Computed values

4H-SiC, As-vacancy pair (As_Si–V_C), on the hexagonal site of C and the hexagonal site of Si, net spin 0 μB at charge +1 and 1 μB at charge 0 by r²SCAN + one-dimensional multiphonon theory with HSE06 coupling (remark: the carrier changes its orbital on the way; other routes probably dominate; such values missed their lab check badly, and real capture can be far faster) -> direct multiphonon capture cross-section at 300 K (hole capture at charge 0) 9.1e-21 cm²
beta-Si3N4, Ge-vacancy pair (Ge_Si–V_N), on the N site with 3 Si neighbours at a mean 1.74 Å, net spin 0 μB at charge -1 and 1 μB at charge -2, in a metastable form at charge -1 by HSE06 + one-dimensional multiphonon theory (remark: from an extrapolated curve; such values missed their lab check badly, and real capture can be far faster) -> direct multiphonon capture cross-section at 300 K (electron capture at charge -1) 1.2e-18 cm², direct multiphonon capture cross-section at 150 K (electron capture at charge -1) 1.9e-19 cm², direct multiphonon capture cross-section at 450 K (electron capture at charge -1) 2.7e-18 cm², direct multiphonon capture coefficient at 300 K (electron capture at charge -1) 1.7e-11 cm³/s, activation energy of the capture cross-section near 300 K (electron capture at charge -1) 0.06 eV
wurtzite GaN (P6_3mc), Ta-for-Ga substitution, net spin 0 μB at charge +2 and 1 μB at charge +1 by HSE06 + one-dimensional multiphonon theory (remark: other routes probably dominate; such values missed their lab check badly, and real capture can be far faster) -> direct multiphonon capture cross-section at 300 K (electron capture at charge +2) 2.5e-15 cm², direct multiphonon capture cross-section at 150 K (electron capture at charge +2) 3e-15 cm², direct multiphonon capture cross-section at 450 K (electron capture at charge +2) 2.2e-15 cm², direct multiphonon capture coefficient at 300 K (electron capture at charge +2) 6.4e-08 cm³/s, activation energy of the capture cross-section near 300 K (electron capture at charge +2) -0.01 eV
HfZrO4 (Pc), W on Hf's site, net spin 1 μB at charge +1 and 2 μB at charge 0 by HISS + one-dimensional multiphonon theory with HSE06 coupling (remark: other routes probably dominate; such values missed their lab check badly, and real capture can be far faster) -> direct multiphonon capture cross-section at 300 K (electron capture at charge +1) 1.7e-20 cm²